Computed values

Au$_3$Hf$_2$, thin film exposing the (110) face, ca. 7 Å thick, outermost gold exchanged for mercury by DFT (PBEsol) -> nearest-neighbor distance averaged over all atoms 2.824 Å, geometric thickness (center to center of the outermost atoms) 5.752 Å, minimum distance d$_{min}$ from a substitution site to any atom in the rest of the slab 2.923 Å
In$_2$STe$_2$ in Fdd2, In$_{Te}^{0}$ center, 30-site supercell, all Δμ = 0 relative to the elemental phases by hybrid DFT (HSE06) (remark: doubtful: it includes the strain energy of another functional's geometry) -> formation energy E$_f$ 1.90 eV
Zn$_{11}$Y$_3$ in C2/m, Y$_{i}^{0}$ center, simulation box of 28 atoms by DFT (r2SCAN) -> density of states within about 0.4 eV of the Fermi energy 0.389 states/eV per atom
AlAu$_2$Zr in P6$_3$/mmc, (10$\bar{1}$0) surface, 7.6-Å-thick slab by DFT (PBEsol) -> workfunction 4.29 eV
AlSr$_3$O in Pm$\bar{3}$m, N$_{O}$ center, on 1 of 8 sublattice sites by DFT (PBEsol) -> density of states within about 0.4 eV of the Fermi energy 0.716 states/eV per atom
SnYLa$_2$ in P4/mmm, Y$_{Sn}^{0}$ center, simulation box of 32 atoms by HISS -> density of states within about 0.4 eV of the Fermi energy 0.936 states/eV per atom
SnZnRhIr, thin film exposing the (110) face, approximately 9 Å thick by DFT (r2SCAN) -> workfunction 4.88 eV
PbSr$_4$O$_5$ in I4, Cu$_{i}^{0}$ center, 30-site supercell, all Δμ = 0 relative to the elemental phases by DFT (r2SCAN) -> formation energy E$_f$ 4.06 eV
TiFe$_4$Si$_3$ in P4/mmm by HISS -> calculated largest eigenvalue gap in the neighborhood of the Fermi level 1.738 eV, calculated E$_{LUMO}$ − E$_{HOMO}$ 1.738 eV
In$_2$Hf$_6$N in Fm$\bar{3}$m by rMS-RPBEl -> E$_f$ -0.49 eV per atom
K3ScCl6 in R-3, neutral Sc-on-K antisite (site 1 of 2), 30-atom cell by DFT (PBEsol) -> net spin magnetic moment per cell 2 Bohr magnetons, maximum site-projected spin moment 0.634 Bohr magnetons
ordered Sr$_4$Te$_{2.5}$Se$_{0.5}$ in C2/m by DFT (r2SCAN) -> density 4.173 g cm⁻³, nearest-neighbor distance averaged over all atoms 3.278 Å, cell length a 30.49 Å, cell length b 4.631 Å, length of lattice vector c 8.023 Å, conventional unit-cell parameter β 95.02 degrees